1. monoclinic ZrCl4 (zirconium chloride) [No. 13], shear strain of +2.4% between the [001] and [010] directions: PBE+D3(BJ) (remark: doubtful) mean electron effective mass 3.06 electron masses
2. cubic ordered Cs0.5Rb0.5CdF3 [No. 225], under uniaxial strain of -1% in the [111] direction: GGA-PBE mean electron effective mass 0.42 electron masses
3. trigonal LiPbLaHf3O9 [No. 156]: GGA-PBE mean electron effective mass 2.17 electron masses
4. nitratine (nitrate of soda) [No. 167], pressurized to 4 GPa: DFT-LDA mean electron effective mass 2.62 electron masses
5. Sc5AlN6 [P31m]: vdW-DF-cx mean electron effective mass 0.46 electron masses
6. rhombohedral Al5B2As7 [No. 160]: r²SCAN mean electron effective mass 0.12 electron masses
7. AuCl [P42/ncm]: LDA (VWN) (remark: doubtful) mean electron effective mass 0.80 electron masses
8. SiO2 [C2221], -1.5% biaxial strain in the (100) plane: r²SCAN mean electron effective mass 0.54 electron masses [observed: SiO2 (amorphous): electron mass 0.5 m_e (film, tunnelling effective mass, thermally grown thin oxide, Fowler-Nordheim tunnelling)]
9. rhombohedral ordered AlIn0.5Ga0.5O3 [No. 146]: GGA-PBE mean electron effective mass 0.30 electron masses
10. tetragonal SrZnNF [No. 129]: PBE+D4 mean electron effective mass 0.28 electron masses
11. monoclinic AgAlSSe [No. 9]: GGA-PBEsol mean electron effective mass 0.16 electron masses
12. cubic K3PCl6 [No. 225]: GGA-PBEsol mean electron effective mass 0.60 electron masses
13. BaCaYBiO6 [F-43m]: vdW-DF (remark: doubtful) mean electron effective mass 0.48 electron masses
14. orthorhombic ordered Na0.25Li0.75H [No. 47], (100) biaxial strain, ε = +0.75%: GGA-PBE mean electron effective mass 0.38 electron masses
15. LaHfNO2 [I212121]: r²SCAN mean electron effective mass 0.67 electron masses
16. orthorhombic CaCdS2O8 [No. 38]: DFT-LDA mean electron effective mass 0.53 electron masses